[HSE06] CuNiLa2C [#123]: computed band gap = 0.00 eV
[GGA-PBEsol] AlPd2ScSr [#119]: formation energy = -0.70 eV per atom
[r²SCAN] ZrHgF6 [#148] (remark: doubtful: it relaxed to a cell whose proportions differ from the given one's by over 8%): electron effective mass = 0.85 electron masses
[r²SCAN] GaIn3AsSb3 [#6] (remark: without LO-TO splitting): highest zone-center phonon = 207 cm⁻¹
[r²SCAN] RbK3CsF5 [#8]: electron effective mass = 0.50 electron masses
[HSE06] Sb3Al2N5 [I-4m2]: formation energy = 0.01 eV per atom
[PET-OMat-S (machine-learned potential)] Hg2SeTe [#26]: volume = 33.8 Å³ per atom
[GGA-PBEsol] Nb5WC6 [#187]: density of states within about 0.4 eV of the Fermi level = 0.680 states/eV per atom, shear modulus (Hill average) = 129.0 GPa, Young's modulus (Hill average) = 339.0 GPa, elastic constant C11 = 510.8 GPa, elastic constant C12 = 189.0 GPa, elastic constant C13 = 153.2 GPa
[SCAN] SnLaP2 [#123] (remark: doubtful: the cell and its end members may not have kept one structure): energy of mixing from SnP and LaP in the Fm-3m structure = 145.3 meV/atom
[HSE06] KCs3S2 [#115]: computed band gap = 2.78 eV
[B3LYP] SnNiO3 [#148] (remark: without LO-TO splitting): highest zone-center phonon = 624 cm⁻¹
[r²SCAN] W3Fe5 [P4/mmm], at 1.5 GPa: lowest optical phonon at the zone centre (negative if imaginary) = 82.46 cm⁻¹
[HISS+SOC] Lu4S4TeSe [#12], constrained to the Y4S4TeSe lattice: computed smallest direct gap = 3.260 eV
[r2SCAN+D3(BJ)] Mo3TiS4Te4 [#156], -1% [11-20] uniaxial strain: lattice constant a = 3.383 Å, lattice constant c = 26.41 Å, density = 6.224 g/cm³, mean distance to the nearest neighbour = 2.540 Å, shortest distance from S to its first shell of neighbours = 2.366 Å, longest distance from S to its first shell of neighbours = 2.463 Å
[r²SCAN] MnPtNi4 [Cmmm], +1.5% uniaxial strain along [100], other dimensions held: mean distance to the nearest neighbour = 2.504 Å, shortest distance from Pt to its first shell of neighbours = 2.599 Å, longest distance from Pt to its first shell of neighbours = 2.630 Å
[LDA] Ga2Ag2TeS3 [#5] (remark: doubtful: it includes the strain energy of another functional's geometry): formation energy = -0.45 eV per atom